CaCu2O3 in Pmmn, In substituting for Ca, 1 in 8 by DFT-HSE06 -> average DOS within approximately ±0.4 eV of the Fermi level 0.216 states/eV per atom
(11-20) LaLuO3 surface in P63/mmc, thickness t = 5.7 Å by DFT-HSE06 -> mean nearest-neighbour (NN) spacing 2.170 angstrom, slab thickness between the outermost nuclei 3.750 angstrom, minimum interatomic distance 2.048 angstrom
Ag3Sn in I4/mmm by DFT-PBEsol -> average DOS within approximately ±0.4 eV of the Fermi level 0.295 states/eV per atom
Au3Ag12Cu in P4/mmm by DFT-HSE06 (remark: doubtful) -> average DOS within approximately ±0.4 eV of the Fermi level 0.245 states/eV per atom